* beta-Si3N4 (space group P63/m), Bi on Si's site: DD-RSH-CAM minimum Bi–N interatomic distance in charge state -3 2.20 Å, magnitude of the Bi displacement from its lattice site for defect charge -3 2.06 Å, minimum Bi–N interatomic distance in charge state -5 2.27 Å, magnitude of the Bi displacement from its lattice site for defect charge -5 2.15 Å